First-principles data

Task: estimate the DFT-PBE result for rhombohedral Mg₂TiZrO₆ (R3) (remark: doubtful).
Answer: electron band mass 3.92 m0